Computed values

rearranged form of amorphous Si3N4 with NH2 and NH, then modified (added HCl: 0.9 per nm²), recoil ejection of SiCl from the surface, kick along the outward normal to the group SiCl as a whole, which has 3 Si-N bonds to the surface and whose Si lies 2.31 Å below the highest atom, 1.16 nm² cell at 0 K
functional: r2SCAN
remark: a learned potential made the glass
mean length of its Si-N bonds to the surface before the kick: 1.72 Å
intragroup Si-Cl bond length before the kick: 2.08 Å
Q$_{Bader}$(group) before recoil: 2.24 e
pre-kick Bader charge of the kicked Si: 3.03 e
avg. Bader charge (bonded N neighbors, pre-kick): -2.11 e